DFT results

## amorphous In-Ga-Zn-O (In:Ga:Zn = 1:4:1), Ga atom (bonded to 4 O and 1 H; to 5 O without the defect; 2.11 Å from the defect) at an O vacancy holding one H (charge +1; as H on metal; the missing O was bonded to 2 Ga and 1 Zn; nearest metals Ga at 1.7 Å, Ga at 2.2 Å, Zn at 2.7 Å, Ga at 2.9 Å and Ga at 3.5 Å)
r²SCAN results
remark: such values missed their lab check; a learned potential made the glass
⁷¹Ga QCC (C_Q): -34.5 MHz
asymmetry ηQ of the quadrupole coupling tensor: 0.75

## amorphous Ga-Zn oxide (Ga:Zn = 5:1), Ga atom (bonded to 5 O; 3.95 Å from the defect) at an O vacancy with one H 2.2 Å away (charge -1; as H on metal; the missing O was bonded to 2 Ga and 1 Zn; the metals nearest to the vacant site are Ga at 1.6 Å, Ga at 1.7 Å, Zn at 2.4 Å, Ga at 3.0 Å and Ga at 3.1 Å)
LAK on r²SCAN geometries results
remark: such values missed their lab check; a learned potential made the glass; metals trap two of the electrons
⁷¹Ga QCC (C_Q): -20.8 MHz

## a-Ga2O3, Ga atom (neighbours O at 1.82, 1.84 and 1.87 Å; H at 1.53 Å; nearest metal Ga at 3.05 Å; 1.53 Å from the defect) at an O vacancy holding one H (charge -1; as H on metal; the missing O was bonded to 3 Ga; nearest metals Ga at 1.9 Å, Ga at 1.9 Å, Ga at 2.0 Å, Ga at 2.6 Å and Ga at 3.2 Å)
HSE06 on r²SCAN geometries results
remark: such values missed their lab check; a learned potential made the glass; metals trap two of the electrons
⁷¹Ga QCC (C_Q): -24.0 MHz
asymmetry ηQ of the quadrupole coupling tensor: 0.49

## a-InGaO (In:Ga = 1:2), Ga atom (bonded to 5 O at 1.88 to 2.06 Å), defect-free, melt-quenched sample 5
HSE06 on r²SCAN geometries results
remark: such values missed their lab check; a learned potential made the glass
⁷¹Ga QCC (C_Q): 7.7 MHz